First-principles data

Q: What does rSCAN give for CoNiSi2 [P21] (+1.8% shear deformation between [010] and [001])?
A: The calculated band gap is 0.00 eV.